DFT results

Q: What does DFT (PBEsol) give for the Zr-Cu-Ga compound ZrCuGa in P-6m2?
A: The elastic stiffness constant C33 is 187.8 GPa, the elastic stiffness constant C44 is 100.2 GPa, the direction-averaged Drude plasma frequency is 2.626 eV, the in-plane Drude plasma frequency is 2.904 eV, the c-axis Drude plasma frequency is 1.954 eV and the direction-averaged ρλ is 29.96 10⁻¹⁶ Ω m².

Q: What does HISS give for the Ag-Ce-Bi compound Ag3CeBi2 in P-3m1?
A: The electronic density of states near the Fermi level (within about 0.2 eV) is 0.014 states/eV per atom and the largest atomic spin magnetic moment is 1.009 Bohr magnetons.

Q: What does SevenNet-0+D3(BJ) (machine-learned potential) give for rubidium potassium gold antimonide (RbK4AuSb2) in R-3m?
A: The G_H is 6.31 GPa, the E_Hill is 16.64 GPa, the elastic stiffness constant C11 is 28.43 GPa, the elastic stiffness constant C12 is 12.21 GPa, the elastic stiffness constant C13 is 8.57 GPa and the elastic stiffness constant C33 is 23.58 GPa.

Q: What does HSE06 hybrid DFT give for the Sr-Zr-Ag-Zn compound SrZrAg2Zn2 in P-3m1?
A: The electronic density of states near the Fermi level (within about 0.2 eV) is 0.583 states/eV per atom.

Q: What does HSE06 hybrid DFT give for half-Heusler ZrPdGe?
A: The theoretical E_g is 0.89 eV.

Task: estimate the DFT (PBEsol) result for ordered SbTeSe0.25S0.75 in P1.
Answer: S-wave velocity of the polycrystalline material 1.444 km/s and Debye characteristic temperature from elastic data 157.1 K

Task: estimate the HSEsol result for ordered Mg0.5Cd1.5Pd in P6/mmm.
Answer: theoretical E_g 0.00 eV

Q: What does DFT (PBEsol) give for MgCN2 in R-3m (+1% biaxial strain in the (11-20) plane)?
A: The total energy per atom referenced to zero strain is 1.737 meV per atom and the average of the two in-plane principal stresses (tension taken as positive) is 2.789 GPa.

Q: What does DFT (PBEsol) give for Ag2AsS3 in Imm2?
A: The lowest ω_opt(Γ) (< 0 if imaginary) is 38.53 cm^-1.

Task: estimate the r²SCAN+D4 result for magnesium cadmium beryllium telluride (MgCd2BeTe4) in Pm.
Answer: static dielectric constant 9.2

Q: What does r²SCAN-L give for the Pd-Au-Ag-In compound PdAuAgIn in I-4m2?
A: The theoretical E_g is 0.00 eV.

Q: What does vdW-DF-cx give for ZnGeAs2 in C2?
A: The electronic density of states near the Fermi level (within about 0.4 eV) is 0.098 states/eV per atom.

Task: estimate the DFT-LDA result for ordered CaS0.8Se0.2 in I4/mmm.
Answer: volume 22.1 Å3/atom

Q: What does HSE06 hybrid DFT give for Sn3PbCl8 in Cm?
A: The theoretical E_g is 3.76 eV.

Q: What does HSE06 hybrid DFT give for InSb-IV in Cmcm (+2.4% uniaxial strain along [100])?
A: The electronic density of states near the Fermi level (within about 0.4 eV) is 0.311 states/eV per atom.

Task: estimate the HSE06 hybrid DFT result for Sc2SbTe in R-3m.
Answer: lowest ω_opt(Γ) (< 0 if imaginary) 115.5 cm^-1

Task: estimate the HSE06 hybrid DFT result for SrPdRuGe2 in I-4m2.
Answer: elastic stiffness constant C33 101.8 GPa, elastic stiffness constant C44 64.23 GPa, Poisson's ratio ν_H in the Hill approximation 0.221, longitudinal wave velocity of the polycrystalline aggregate 4.737 km/s, S-wave velocity of the polycrystalline material 2.837 km/s and Debye characteristic temperature from elastic data 348.9 K

Q: What does r2SCAN meta-GGA give for ordered Mg0.25Cd0.75S in I-42m?
A: The lowest ω_opt(Γ) (< 0 if imaginary) is 60.66 cm^-1, the average high-frequency dielectric constant is 4.941, the zero-frequency electronic refractive index (directional average) is 2.223 and the linear birefringence (e-ray index minus o-ray index) is -0.003.

Q: What does HSE06 hybrid DFT give for magnesium zinc cadmium sulfide (Mg4ZnCdS6) in C2/m (at 20 GPa)?
A: The theoretical E_g is 2.87 eV.

Q: What does SevenNet-l3i5+D3(BJ) (machine-learned potential) give for KGeF3 in P21/m?
A: The volume is 18.2 Å3/atom.

Q: What does DFT (PBEsol) give for Sn2Zn3Te5 in I-4m2?
A: The volume is 33.6 Å3/atom.

Task: estimate the r2SCAN meta-GGA result for YTlSSe in P-6m2 (-2.4% uniaxial strain along [0001]).
Answer: static dielectric constant 20.0

Task: estimate the r2SCAN meta-GGA result for gallium niobium oxide (GaNbO4) in Cmcm (on the lattice of LuNbO4).
Answer: average nearest-neighbor distance 1.865 Å and mean distance between the gallium site and the 6 closest atoms 2.137 Å

Task: estimate the DFT-LDA result for lead hafnium oxide (PbHfO3) in R3m (-1.5% biaxial strain in the (0001) plane).
Answer: total energy per atom referenced to zero strain 5.900 meV per atom and average of the two in-plane principal stresses (tension taken as positive) -4.654 GPa